Calculated properties

According to PBE, a sheet of Si3C5 (remark: doubtful: the cell and its end members may not have kept one structure) has an energy of mixing from C and Si as such sheets of 276.0 meV/atom.